Calculations on Sc2Se2S (C2/m, #12) with DFT-r2SCAN yield a vibrational Helmholtz energy A_vib at 50 K of 34 meV per atom, a vibrational Helmholtz energy A_vib at 100 K of 31 meV per atom, a vibrational Helmholtz energy A_vib at 200 K of 14 meV per atom, a vibrational Helmholtz energy A_vib at 298 K of -13 meV per atom, a vibrational Helmholtz energy A_vib at 600 K of -139 meV per atom and a vibrational Helmholtz energy A_vib at 1000 K of -365 meV per atom.
Calculations on ordered CdSn0.5Si0.5As2 (I-42m, #121) with r2SCAN+rVV10 yield a vibrational Helmholtz energy A_vib at 50 K of 30 meV per atom, a vibrational Helmholtz energy A_vib at 100 K of 25 meV per atom, a vibrational Helmholtz energy A_vib at 200 K of 2 meV per atom, a vibrational Helmholtz energy A_vib at 298 K of -30 meV per atom, a vibrational Helmholtz energy A_vib at 600 K of -174 meV per atom and a vibrational Helmholtz energy A_vib at 1000 K of -424 meV per atom.
Calculations on NaLiTe (Pnma, #62) with r2SCAN+rVV10 yield a vibrational Helmholtz energy A_vib at 50 K of 31 meV per atom, a vibrational Helmholtz energy A_vib at 100 K of 26 meV per atom, a vibrational Helmholtz energy A_vib at 200 K of 6 meV per atom, a vibrational Helmholtz energy A_vib at 298 K of -26 meV per atom, a vibrational Helmholtz energy A_vib at 600 K of -165 meV per atom and a vibrational Helmholtz energy A_vib at 1000 K of -408 meV per atom.
With DFT-r2SCAN, we obtain for CsNi(CN)2Cl (I4/mmm) a vibrational Helmholtz energy A_vib at 50 K of 79 meV per atom, a vibrational Helmholtz energy A_vib at 100 K of 74 meV per atom, a vibrational Helmholtz energy A_vib at 200 K of 57 meV per atom, a vibrational Helmholtz energy A_vib at 298 K of 32 meV per atom, a vibrational Helmholtz energy A_vib at 600 K of -82 meV per atom and a vibrational Helmholtz energy A_vib at 1000 K of -286 meV per atom.